Calculated properties

Formula; Symmetry; System; Theory; Remark; Result
K2NaTa3O9; P-3m1, No. 164; Nb_Ta center (site 1 of 2), 1 in 6; DFT (PBEsol); -; "calculated maximum gap around the Fermi energy 2.041 eV; calculated energy gap between occupied and unoccupied states 2.041 eV"
Sc2ZnO4; R3m, No. 160; neutral Zn_Sc center (4-fold site), 28-atom cell; DFT (PBEsol); -; "net magnetic moment of the simulation cell (spin only) 0.996 μB; maximum atom-resolved spin moment 0.102 μB"
HfTiN(11-20) slab; P3m1, No. 156; 12.4 Å film; r2SCAN+SOC; -; vacuum work function 3.2 eV
Pt4NiGa(010) slab; Cmmm, No. 65; 11.1 Å film; PBEsol+DMFT; -; "long-time d-shell moment in the paramagnet (maximum over sites) 0.447 μB; largest unscreened (instantaneous) d-shell local moment 1.076 μB; m*/m_band 1.441"
W3MoSe5Te3; P1, No. 1; neutral V_W center (next to 3 Se and 3 Te), 24-atom cell, from the pure elements; r2SCAN+rVV10; -; defect formation energy 3.3 eV
Zr3TiSeTe7; P3m1; P substituting for Te (site 6 of 7), 1 in 21; DFT-LDA; doubtful: it includes the strain energy of another functional's geometry; ΔE_sub 0.6 eV
Ti3Rh2Pd; P4/mmm, No. 123; -; MS1; doubtful: it includes the strain energy of another functional's geometry; formation energy per atom -0.8 eV per atom
In5Ga3Se8; Pm; I substituting for Se (site 8 of 8), 1 in 16; r2SCAN+rVV10; -; ΔE_sub 1.3 eV